Simulation summary

Calculations on a Zn atom (bonded to 3 O; to 4 O without the defect; 2.41 Å from the defect) at an O vacancy holding one H (charge +1; as H on metal; the missing O was bonded to 4 Zn; nearest metals Zn at 1.9 Å, Zn at 1.9 Å, Zn at 2.4 Å, Zn at 3.1 Å and Zn at 3.2 Å) in amorphous In-Zn mixed oxide with a molar In-to-Zn ratio of 1:2 with r2SCAN meta-GGA (remark: not checked against measurements; a learned potential made the glass; without the cell's charged background, about 0.2 eV higher per unit of positive charge; with the core hole its sign may differ) yield an initial-state Zn 1s binding-energy shift (relative to its element's mean in the defect-free film) of 0.32 eV and an initial-state Zn 1s binding-energy shift (relative to the same atom without the defect) of 0.76 eV.
With r2SCAN meta-GGA, we obtain for a Zn atom (bonded to 4 O; 3.21 Å from the defect) at interstitial H (charge -1; as H on metal; nearest metals Ga at 1.8 Å, In at 1.9 Å, Ga at 2.8 Å, Ga at 3.0 Å and Zn at 3.2 Å) in amorphous oxide with a metal composition of In:Ga:Zn = 1:4:1 (remark: not checked against measurements; a learned potential made the glass; usually not the lowest form at this charge; without the cell's charged background, about 0.2 eV higher per unit of positive charge; with the core hole its sign may differ) an initial-state Zn 1s binding-energy shift (relative to its element's mean in the defect-free film) of -0.04 eV and an initial-state Zn 1s binding-energy shift (relative to the same atom without the defect) of -0.29 eV.
Calculations on a Zn atom (bonded to 3 O and 1 H; to 4 O without the defect; 1.91 Å from the defect) at an O vacancy holding one H (charge +1; as H on metal; the missing O was bonded to 2 Ga and 1 Zn; nearest metals Ga at 2.1 Å, Zn at 2.3 Å, Ga at 2.4 Å, Ga at 3.0 Å and Zn at 3.2 Å) in amorphous Ga-Zn mixed oxide with a molar Ga-to-Zn ratio of 1:2 with r2SCAN meta-GGA (remark: not checked against measurements; a learned potential made the glass; includes a lasting rearrangement of the glass; without the cell's charged background, about 0.2 eV higher per unit of positive charge; with the core hole its sign may differ) yield an initial-state Zn 1s binding-energy shift (relative to its element's mean in the defect-free film) of 0.71 eV and an initial-state Zn 1s binding-energy shift (relative to the same atom without the defect) of 0.51 eV.
Calculations on a Zn atom (bonded to 5 O; 3.54 Å from the defect) at interstitial H (charge -1; as H on metal; nearest metals Zn at 1.7 Å, In at 1.9 Å, Zn at 2.2 Å, Zn at 3.3 Å and Zn at 3.3 Å) in amorphous oxide with a metal composition of In:Ga:Zn = 5:1:6 with r2SCAN meta-GGA (remark: not checked against measurements; a learned potential made the glass; usually not the lowest form at this charge; without the cell's charged background, about 0.2 eV higher per unit of positive charge; with the core hole its sign may differ) yield an initial-state Zn 1s binding-energy shift (relative to its element's mean in the defect-free film) of -0.46 eV and an initial-state Zn 1s binding-energy shift (relative to the same atom without the defect) of -0.20 eV.
Calculations on a Zn atom (bonded to 3 O; to 4 O without the defect; 3.16 Å from the defect) at an O vacancy holding two H (charge 0; as two H on metals; the missing O was bonded to 4 Zn; nearest metals Zn at 1.7 Å, Zn at 2.0 Å, Zn at 2.5 Å, Zn at 3.1 Å and Zn at 3.4 Å) in amorphous In-Zn mixed oxide with a molar In-to-Zn ratio of 1:3 with r2SCAN meta-GGA (remark: not checked against measurements; a learned potential made the glass; includes a lasting rearrangement of the glass; with the core hole its sign may differ) yield an initial-state Zn 1s binding-energy shift (relative to its element's mean in the defect-free film) of 1.02 eV and an initial-state Zn 1s binding-energy shift (relative to the same atom without the defect) of 0.53 eV.
With r2SCAN meta-GGA, we obtain for a Zn atom (bonded to 4 O; 3.40 Å from the defect) at an O vacancy (charge +2; the missing O was bonded to 2 Ga and 1 Zn; nearest metals Ga at 1.9 Å, Zn at 2.0 Å, Ga at 2.7 Å, Ga at 3.3 Å and Zn at 3.4 Å) in amorphous Ga-Zn mixed oxide with a molar Ga-to-Zn ratio of 1:1 (remark: not checked against measurements; a learned potential made the glass; without the cell's charged background, about 0.2 eV higher per unit of positive charge; with the core hole its sign may differ) an initial-state Zn 1s binding-energy shift (relative to its element's mean in the defect-free film) of 0.64 eV and an initial-state Zn 1s binding-energy shift (relative to the same atom without the defect) of 0.03 eV.
Calculations on a Zn atom (bonded to 4 O; to 5 O without the defect; 1.98 Å from the defect) at an O vacancy (charge +2; the missing O was bonded to 1 Ga and 3 Zn; nearest metals Ga at 1.8 Å, Zn at 2.0 Å, Zn at 2.3 Å, Zn at 2.5 Å and Ga at 2.9 Å) in amorphous In-Ga-Zn oxide (In:Ga:Zn = 1:1:4) with r2SCAN meta-GGA (remark: not checked against measurements; a learned potential made the glass; without the cell's charged background, about 0.2 eV higher per unit of positive charge; with the core hole its sign may differ) yield an initial-state Zn 1s binding-energy shift (relative to its element's mean in the defect-free film) of 0.84 eV and an initial-state Zn 1s binding-energy shift (relative to the same atom without the defect) of 0.72 eV.
With r2SCAN meta-GGA, we obtain for a Zn atom (bonded to 4 O; 3.87 Å from the defect) at interstitial H (charge -1; as a hydroxyl; nearest metals Ga at 2.4 Å, Zn at 2.4 Å, In at 2.5 Å, In at 2.8 Å and Ga at 3.3 Å) in InGaZnO4 (amorphous, quench rate = 3 K/ps) (remark: not checked against measurements; a learned potential made the glass; it may ionize in a larger cell; metals trap two of the electrons, and in HSE06 such forms are almost never as stable as charge +1; includes a lasting rearrangement of the glass; without the cell's charged background, about 0.2 eV higher per unit of positive charge; with the core hole its sign may differ) an initial-state Zn 1s binding-energy shift (relative to its element's mean in the defect-free film) of 0.22 eV and an initial-state Zn 1s binding-energy shift (relative to the same atom without the defect) of 0.14 eV.
Calculations on a Zn atom (neighbours O at 1.82, 1.86 and 2.00 Å; nearest metal Zn at 2.81 Å; 2.62 Å from the defect) at an O vacancy (charge +2; the missing O was bonded to 1 In and 3 Zn; nearest metals In at 1.9 Å, Zn at 2.2 Å, Zn at 2.6 Å, Zn at 3.0 Å and Zn at 3.3 Å) in amorphous In-Zn mixed oxide with a molar In-to-Zn ratio of 1:1 with r2SCAN meta-GGA (remark: not checked against measurements; a learned potential made the glass; includes a lasting rearrangement of the glass; without the cell's charged background, about 0.2 eV higher per unit of positive charge; with the core hole its sign may differ) yield an initial-state Zn 1s binding-energy shift (relative to its element's mean in the defect-free film) of 0.97 eV and an initial-state Zn 1s binding-energy shift (relative to the same atom without the defect) of 0.92 eV.
With r2SCAN meta-GGA, we obtain for a Zn atom (bonded to 4 O; 3.43 Å from the defect) at an O vacancy holding one H (charge -1; as H on metal; the missing O was bonded to 2 In and 2 Zn; nearest metals Zn at 1.8 Å, In at 2.3 Å, In at 2.4 Å, Zn at 2.7 Å and Zn at 3.6 Å) in amorphous In-Zn mixed oxide with a molar In-to-Zn ratio of 1:5 (remark: not checked against measurements; a learned potential made the glass; it may ionize in a larger cell; metals trap two of the electrons, and in HSE06 such forms are almost never as stable as charge +1; without the cell's charged background, about 0.2 eV higher per unit of positive charge; with the core hole its sign may differ) an initial-state Zn 1s binding-energy shift (relative to its element's mean in the defect-free film) of -0.18 eV and an initial-state Zn 1s binding-energy shift (relative to the same atom without the defect) of 0.01 eV.